First-principles data

| compound | space group | case | functional | remark | result |
|---|---|---|---|---|---|
| amorphous Ga-Zn-O with Ga:Zn = 1:1 | - | O atom (bonded to 1 Ga and 3 Zn at 1.91 to 2.19 Å), quenched structure 2, no defects | r²SCAN with semicore states | such values missed their lab check; a learned potential made the glass | quadrupole coupling C_Q of ¹⁷O 4.65 MHz |
| α-quartz silicon(IV) oxide | No. 154 | complex formed by an arsenic-for-silicon substitution and a phosphorus-for-silicon substitution, charge +1, spin 1/2, about C1 symmetry, nucleus: P with 4 O at 1.52 to 1.54 Å, part of the defect, 3.14 Å from the atom with the most spin | HSE06 | this charge is never the stable one; the isotropic part lacks core polarization | principal ³¹P hyperfine value (smallest in size) 6.11 MHz; principal ³¹P hyperfine value (middle in size) -9.48 MHz; principal ³¹P hyperfine value (largest in size) -10.4 MHz |
| bare (110) face of tungsten | - | reaction Mo(C6H6)2 → C12H11Mo* + H* (by C-H scission) at a full inhibitor layer of bis(dimethylamino)dimethylsilane (bound by SiMe2(NMe2)2 → SiC4H12N* + C2H6N*; 1.3 per nm²), less one molecule per cell,, 1.48 nm² periodic slab model | r²SCAN+rVV10 | not checked against measurements; a structure isn't fully relaxed | transition-state energy (relative to the separated reactants) -3.81 eV; shift of the transition-state energy by the inhibitor (inhibited less uninhibited surface, each at its best site) 0.04 eV; reaction energy (from the separated reactants to the adsorbed products) -4.50 eV |
| Rh (elemental rhodium) | No. 225 | vacancy-trapped sulfur, S coordinated by 8 Rh, vacancy formation energy included, S from H2S releasing H2 | r²SCAN | not checked against measurements | solution energy (without zero-point energy) 1.19 eV; solution energy (with zero-point energy) 1.09 eV |
| B-substituted Al0.67Sc0.33N in the layered hexagonal phase, kept flat, with B at 8.33% cation-site occupancy | - | Al28Sc16B4N48 SQS supercell, one configuration, coherent with wurtzite (0001) at -3% biaxial strain | PBEsol | the same calculation in HSE06 missed its lab check | calculated band gap (counting any defect levels) 1.9 eV |
| InNbS2 | No. 187 | DFT-r2SCAN optimised crystal structure | r²SCAN | - | mean Fermi velocity 5.22 ×10⁵ m/s |
| InP (F-43m) with Ge replacing 3.12% of the P atoms (6.1×10²⁰ cm⁻³) | - | regular array of uncharged dopant atoms, r2SCAN+rVV10-optimized cell of the undoped host, spin-orbit effects omitted | LAK on r²SCAN geometries | the same calculation in HSE06 missed its lab check | rise of the absorption edge (undoped host with as many holes in rigid bands) 0.315 eV; optical effective mass (undoped host with as many holes in rigid bands) 0.551 m_e; unscreened plasma energy (undoped host with as many holes in rigid bands) 1.24 eV |
| amorphous In-Ga-Zn oxide (In:Ga:Zn = 2:1:2) | - | O atom (bonded to 1 In and 2 Ga; 2.62 Å from the defect) at interstitial H (charge -1; as H on metal; nearest metals Ga at 1.7 Å, Ga at 1.8 Å, In at 2.7 Å, Zn at 3.0 Å and Ga at 3.3 Å) | HSE06 on r²SCAN geometries | such values missed their lab check; a learned potential made the glass; usually not the lowest form at this charge | quadrupole coupling C_Q of ¹⁷O 4.66 MHz |
| first intermediate formed when water, aided by H2SO4, cleaves the Si-N bond of the silicon nitride model cluster Si(NH2)2(OH)-NHSiH3 in aqueous solution | - | 3 further explicit waters, etchant at 1 mol/L, its parts already together, associative path; at this point: adduct | B3LYP-D4/C-PCM | - | Si-N distance (bond to the leaving group) 1.709 Å |
| Hf5Ir3 | No. 193 | DFT-r2SCAN optimised crystal structure | r²SCAN + spin-orbit coupling + Boltzmann transport with a constant mean free path | the same calculation in r2SCAN missed its lab check; so anisotropic that a polycrystal's value can lie far from the mean | apparent carrier density from the size of the mean Hall coefficient at 295 K 1.24 ×10²² cm⁻³; Hall mobility at 295 K per nm of mean free path 1.98 cm²/(V s) |
| InGaZnO4 quenched into the amorphous state at 3 K ps⁻¹ | - | Ga atom (bonded to 4 O; 3.38 Å from the defect) at interstitial H (charge -1; as a hydroxyl; nearest metals Ga at 2.4 Å, Zn at 2.5 Å, Zn at 2.9 Å, Zn at 2.9 Å and Ga at 3.1 Å) | r²SCAN | such values missed their lab check; a learned potential made the glass; metals trap two of the electrons, and in HSE06 such forms are almost never as stable as charge +1 | quadrupole coupling C_Q of ⁷¹Ga 8.0 MHz; field-gradient asymmetry η 0.49 |
| the reaction cyclo[CCHCH2CHCHCHCHCH]* → cyclo[CCCH2CHCHCHCHCH]* + H* on Cu(111) | - | - | harmonic transition-state theory on RPBE//rev-vdW-DF2 | - | log10 of the forward rate constant in s⁻¹ (200 °C) 3.1; log10 of the forward rate constant in s⁻¹ (300 °C) 5.0; log10 of the forward rate constant in s⁻¹ (400 °C) 6.3; log10 of the backward rate constant in s⁻¹ (300 °C, per site at unit coverages) 6.1 |
| wurtzite Al0.75Sc0.25N containing 16.7 at.% lanthanum relative to total cations | - | (0001) monodomain film, in-plane biaxial strain +1%, a single quasi-random Al28Sc12La8N48 configuration | r²SCAN+rVV10 | not checked against measurements | piezoelectric constant e33 2.25 C/m²; piezoelectric constant e31 -0.62 C/m²; piezoelectric constant e15 -0.49 C/m²; piezoelectric constant e31,f of a clamped film -1.88 C/m² |
| amorphous mixed oxide of indium, gallium and zinc in the atomic proportions 5:1:6 | - | O atom (bonded to 1 In and 3 Zn; 3.78 Å from the defect) at an O vacancy (charge +2; the missing O was bonded to 2 In and 2 Zn; nearest metals Zn at 2.3 Å, In at 2.4 Å, Zn at 2.5 Å, In at 2.6 Å and Zn at 3.0 Å) | HSE06 on r²SCAN geometries | such values missed their lab check; a learned potential made the glass | quadrupole coupling C_Q of ¹⁷O -1.55 MHz |
| aqueous Si-O scission with NH3 as the etching species (Si(OSiH3)F2-OSiH3 cluster for SiO2) | - | 3 additional explicit H₂O, etchant at 1 mol L⁻¹, associative reaction path | PBE0-D3(BJ)/SMD//B3LYP-D4 | this method missed its lab check; the change with temperature is unreliable | log10 of the Eyring rate per bond in s⁻¹ (80 °C, 1 mol/L of etchant) 3.3 |
| O-covered Mo(110) (0.50 ML, threefold sites, 2×1) | - | surface Mo atom (bonded to 2 O and 10 Mo, and to Mo of the adsorbate; 1.1 Å below the adsorbate-free surface's top heavy atom) beside reacted Mo(C6H6)2 (split into C6H6Mo (on Mo and O) and C6H6 (with no bond to the surface)), adsorption density 0.89 nm⁻² | r²SCAN+rVV10 | other products may be lower | shortest bond length Mo-O 2.06 Å; longest bond length Mo-O 2.09 Å; shortest bond length Mo-Mo 2.61 Å; longest bond length Mo-Mo 3.22 Å; bond length Mo-Mo (to the adsorbate) 2.53 Å |
| AlN(10-10), with one OH on each top Al and one H on each top N | - | surface Al atom (bonded to O and 3 N; 1.6 Å below the surface's top heavy atom; one of 6 alike) | r²SCAN on r²SCAN+rVV10 geometries | the surface is metastable, as it has a lower form | Bader charge of Al (ground state) 2.42 e; Bader charge of Al (with the core hole, counting its charge) 2.77 e |
| (2×1)-reconstructed Si(100) carrying one Cl on every dimer atom | - | etch step (*Si)SiCl3 + Cl(g) → *Si• + SiCl4(g) (Cl• breaking the last Si-Si back bond; once the site has reacted with 2 Cl2), in-plane supercell area: 1.18 nm2 | r²SCAN+rVV10 | not checked against measurements; includes the strain of a crowded layer; its electronic state is in doubt | desorption energy of the gaseous product 0.32 eV |
| beta-trisilicon tetranitride | - | antimony-for-nitrogen substitution, at the N site with 3 Si neighbors (average distance 1.74 Å), spin moment 1 μB in the -1 charge state and 0 μB in the -2 charge state, with the -2 charge state in a metastable structure | r²SCAN | it has rearranged away from the named sites; one charge is never the lowest (negative U); such energies were too low in their lab check | vertical photoionization energy (electron release from charge -2) 2.58 eV; vertical emission energy if radiative (hole capture at charge -2) 2.41 eV |
| Ce-alloyed polar Pca2₁ ZrO2 with Ce on 6.25% of cation sites | - | biaxially strained (0%) (001) film, single Zr30Ce2O64 SQS, coherent polarization reversal, O-crossing path through Pbcm (cation planes traversed) | PBEsol | not checked against measurements | switching barrier 137.5 meV per formula unit; energy of the reversed state relative to the start, with the dopants left in place -0.1 meV per formula unit; spontaneous polarization (half the charge switched along c) 68.4 μC/cm² |
| gaseous SiMeBr | - | name: bromo(methyl)silicon | r²SCAN-D4//ωB97X-D3(BJ) | not checked against measurements | vertical ionization energy 8.61 eV; adiabatic ionization energy 8.19 eV; vertical electron affinity 0.97 eV; adiabatic electron affinity 1.16 eV; anion vertical detachment energy 1.30 eV |
| an isolated pair of neutral Nb and Ba atoms | - | lowest electronic state found, relative to the separate atoms | scalar-relativistic r²SCAN | not checked against measurements | interaction energy (2.4 Å apart) -1.090 eV; interaction energy (2.6 Å apart) -1.568 eV |
| interstitial oxygen near the interface between amorphous Al2O3 and the underlying amorphous InGa3Zn2O8 | - | 0.9 Å into the amorphous InGa3Zn2O8 from interface 2, bonded to 1 Al + 1 In + 1 O at charge +2, bonded to 1 Ga + 1 In + 1 Zn at charge -2 | HSE06 | one site in one model; a metastable level; includes a wider rearrangement of the stack; the defect moves or rebonds away from this site; not converged with the cell's size; its depth differs with its charge; this method missed its lab check | transition level above valence band of amorphous InGa3Zn2O8 (-1/-2) 1.12 eV; transition level below conduction band of amorphous InGa3Zn2O8 (-1/-2) 1.74 eV; transition level above valence band of amorphous Al2O3 (-1/-2) 0.74 eV; transition level below conduction band of amorphous Al2O3 (-1/-2) 4.70 eV |
| substitutional Sc on the W site in freestanding 2H-WSe2 monolayer | - | - | r²SCAN+rVV10 | such values missed their lab check | transition level above valence band (-1/-2) 1.64 eV; transition level below conduction band (-1/-2) 0.06 eV; transition level relative to the vacuum level (-1/-2) -3.71 eV |